DFT results

compound & space group & case & theory & remark & formation energy with Fermi level in mid gap [eV] & most stable charge with Fermi level in mid gap [e] \\
\hline
BiSbTe3 & P2/m & point defect In_Sb, ordered alloy, elemental reference states for all atomic chemical potentials & r2SCAN+rVV10 with HSE06 band edges & an unsure finite-size correction; not checked against measurements & -0.54 & 0.00 \\
zircon-type ZrSiO4 & - & point defect Mg_i, chemical potentials referenced to the elemental phases & rev-vdW-DF2 with HSE06 band edges & a lower state may be missing; not checked against measurements & -0.25 & 2 \\